With DFT-PBEsol, we obtain for hexagonal PdTe (+2.4% strain along [11̄00], no Poisson relaxation) a density of states within about 0.2 eV of the Fermi level of 0.520 states/eV per atom, an energy relative to the unstrained cell of 5.480 meV/atom and a uniaxial stress, positive in tension of 3.412 GPa.